According to r²SCAN+rVV10, HfO₂:(La,F) in the polar Pca2₁ phase, 6.25% cation-site La and 3.12% anion-site F (0 GPa, one Hf₃₀La₂O₆₂F₂ quasirandom supercell, spatially uniform +P to −P switching, tetragonal pathway) (remark: the tetragonal structure is distorted) has a mean anion displacement relative to the cations of 0.547 Å and a Z* of an anion averaged over its travel of -1.87 e.

According to r²SCAN+rVV10, scandium-doped HfO₂ in the polar Pca2_1 phase, Sc on 6.25% of cation sites with compensating V_O on 1.56% of O sites ((001) film with εxx = εyy = -3% in the film plane, one Hf₃₀Sc₂O₆₃ SQS supercell, all polar units switched together via the tetragonal phase) has a mean anion displacement relative to the cations of 0.580 Å and a Z* of an anion averaged over its travel of -2.05 e.

At the r²SCAN+rVV10 level, polar orthorhombic (Pca21) HfO2 with La on 12.5% of the cation sites and F on 6.25% of the anion sites (stress-free, one quasi-random Hf28La4O60F4 cell, uniform polarization reversal with oxygen crossing the cation planes, through Pbcm) shows a mean anion displacement relative to the cations of 0.747 Å and a Z* of an anion averaged over its travel of -1.90 e.

According to r²SCAN+rVV10, the polar Pca2₁ phase of HfO₂ with 6.25 cat.% Lu and 6.25 cat.% Ta (0 GPa, one Hf₂₈Lu₂Ta₂O₆₄ quasirandom supercell, spatially uniform +P to −P switching, tetragonal pathway) has a mean anion displacement relative to the cations of 0.572 Å and a Z* of an anion averaged over its travel of -1.95 e.

According to r²SCAN+rVV10, wurtzite AlN with 8.33% La on the cation sublattice (σ = 0, Al₄₄La₄N₄₈ SQS (one configuration), homogeneous P reversal, wurtzite → h-BN-like → inverted wurtzite) has a mean anion displacement relative to the cations of 1.189 Å and a Z* of an anion averaged over its travel of -2.97 e.

According to r²SCAN+rVV10, polar orthorhombic (Pca21) HfO2 with Al on 6.25% of the cation sites and compensating vacancies on 1.56% of the O sites (stress-free, one quasi-random Hf30Al2O63 cell, uniform polarization reversal with the polar and spacer layers swapping roles) has a mean anion displacement relative to the cations of 0.481 Å and a Z* of an anion averaged over its travel of -1.94 e.

At the r²SCAN+rVV10 level, wurtzite AlN co-doped with Mg (16.7% of cation sites) and Ta (8.33% of cation sites) (biaxially strained (+3%) (0001) film, single Al₃₆Mg₈Ta₄N₄₈ SQS, coherent polarization reversal through the layered hexagonal phase) shows a mean anion displacement relative to the cations of 1.009 Å and a Z* of an anion averaged over its travel of -3.11 e.

At the r²SCAN+rVV10 level, calcium-doped ZrO₂ in the polar Pca2_1 phase, Ca on 3.12% of cation sites with compensating V_O on 1.56% of O sites (uniform cation-plane-crossing switching path through Pbcm (oxygen crosses), (111) film, ε_biax = -2%, one quasirandom Zr₃₁CaO₆₃ cell) shows a mean anion displacement relative to the cations of 0.674 Å and a Z* of an anion averaged over its travel of -2.00 e.